Simulation summary

When SnHf$_2$SiO$_8$ [I$\bar{4}$m2] (-4.5% biaxial strain in the (110) plane, other dimensions held) is calculated with GGA-PBEsol, the effective mass of electrons is 0.58 m₀.
In the lab, unstrained TaC (Fm-3m) shows a Debye temperature of 573 K (from elastic constants, per gram-atom of alloy). We ran GGA-PBE on TaC [P-6m2] (on the lattice of MoC) and found that its Θ$_D$ (elastic) is 524.7 K.